| Compound | Case | Functional | Remark | Result |
|---|---|---|---|---|
| gaseous AlEt | name: ethylaluminium | G0W0@ωB97X-D3(BJ)//ωB97X-D3(BJ) | - | binding energy of occupied level 1, counted from the highest, with levels of like energy grouped 7.7 eV |
| gaseous Si(OH)(OtBu) | name: (tert-butoxo)(hydroxo)silicon | G0W0@ωB97X-D3(BJ)//ωB97X-D3(BJ) | - | binding energy of occupied level 1, counted from the highest, with levels of like energy grouped 9.2 eV; binding energy of occupied level 2, counted from the highest, with levels of like energy grouped 11.0 eV; binding energy of occupied level 3, counted from the highest, with levels of like energy grouped 12.6 eV; binding energy of occupied level 4, counted from the highest, with levels of like energy grouped 12.8 eV; binding energy of occupied level 5, counted from the highest, with levels of like energy grouped 13.3 eV; binding energy of occupied level 6, counted from the highest, with levels of like energy grouped 13.8 eV |
| gaseous Cu(nacnac)(OH2) | name: aqua(N,N'-dimethyl-2,4-pentanediiminato)copper | G0W0@ωB97X-D3(BJ)//ωB97X-D3(BJ) | not checked against measurements | binding energy of occupied level 1, counted from the highest, with levels of like energy grouped 6.4 eV; binding energy of occupied level 2, counted from the highest, with levels of like energy grouped 6.5 eV; binding energy of occupied level 3, counted from the highest, with levels of like energy grouped 7.3 eV; binding energy of occupied level 4, counted from the highest, with levels of like energy grouped 7.5 eV; binding energy of occupied level 5, counted from the highest, with levels of like energy grouped 7.7 eV; binding energy of occupied level 6, counted from the highest, with levels of like energy grouped 8.0 eV |
| gaseous MnMe(CO)2 | name: dicarbonyl(methyl)manganese | G0W0@ωB97X-D3(BJ)//ωB97X-D3(BJ) | not checked against measurements | binding energy of occupied level 1, counted from the highest, with levels of like energy grouped 6.6 eV; binding energy of occupied level 2, counted from the highest, with levels of like energy grouped 8.3 eV; binding energy of occupied level 3, counted from the highest, with levels of like energy grouped 9.0 eV; binding energy of occupied level 4, counted from the highest, with levels of like energy grouped 9.0 eV; binding energy of occupied level 5, counted from the highest, with levels of like energy grouped 10.6 eV; binding energy of occupied level 6, counted from the highest, with levels of like energy grouped 11.0 eV |